When the reaction Ru(tmm)(CO)3 → C7H5O3Ru* + H* (by C-H scission; Ru(tmm)(CO)3 = tricarbonyl(trimethylenemethane)ruthenium) at a full inhibitor layer of dichlorodimethylsilane (bound by SiMe2Cl2 → SiC2H5Cl2* + ½ H2; 2.5 per nm²) on clean ruthenium (0001) surface (in-plane cell area 1.57 nm², pressure of the gas 10 Pa) is calculated with transition-state theory on r2SCAN+rVV10 (remark: not checked against measurements; a higher saddle may lie on the way; an unconfirmed saddle; may include the layer's own decomposition; other bonds change too; the true top may be higher; with estimated vibrations), the log10 of the net rate per site in s⁻¹, ignoring competing reactions (150 °C) is 4.2, the log10 of the net rate per site in s⁻¹, ignoring competing reactions (250 °C) is 4.2 and the log10 of the net rate per site in s⁻¹, ignoring competing reactions (350 °C) is 4.1.
We ran r2SCAN+rVV10 on the reaction Mo(PhEt)2 → C16H19Mo* + H* (by C-H scission; Mo(PhEt)2 = bis(ethylbenzene)molybdenum) on a-WO<sub>3</sub> with 4.1 OH/nm² (W native oxide model) (A = 1.46 nm² per cell) (remark: one patch of a glass that a learned potential made) and found that its Bader charge of the reacting C atom at the transition state is -0.17 e and its Bader charge of the reacting H atom at the transition state is 0.59 e.
When the reaction OH* + BuSH → SBu* + H2O (BuSH = butanethiol) on amorphous HfO2 with 6.7 OH per nm² (1.19 nm² cell, gas at 10 Pa) is calculated with transition-state theory on rev-vdW-DF2//r2SCAN+rVV10 (remark: this method missed its lab check on sticking probabilities; one patch of a glass that a learned potential made), the Arrhenius activation energy of the reaction from the adsorbed state (250 °C) is 0.51 eV, the log10 of the rate constant of the reaction from the adsorbed state in s⁻¹ (250 °C) is 7.7, the log10 of the reverse rate constant in s⁻¹ (250 °C) is 9.5 and the log10 of the reaction probability per collision (250 °C) is -2.5.
We ran rev-vdW-DF2//r2SCAN+rVV10 on the reaction [C6H5O]* + MoCl5 → Cl* + [C6H5O]MoCl4 at a full inhibitor layer of phenol (bound by phenol → C6H5O* + ½ H2; 5.6 per nm²), less one molecule per cell, on clean TiN(100) (A = 1.78 nm² per cell) (remark: not checked against measurements) and found that its reaction energy (from the separated reactants to the separated products) is -0.69 eV.